First-principles data

DD-r²SCAN gives the complex formed by an interstitial H atom and a N-for-O substitution in baddeleyite-type HfO2 (on the O site with 3 Hf neighbours at a mean 2.08 Å, net spin 1 μB at charge +3 and 0 μB at charge +2, in a metastable form at charge +2) (remark: one charge is never the lowest (negative U); it has rearranged away from the named sites; the pair isn't bound at some charges; the host also self-traps holes; such values missed their lab check) an Eem^vert (h⁺ capture, initial q = +2) of 0.69 eV and a vertical hole photoionization energy of the defect in charge state +3 of 3.80 eV.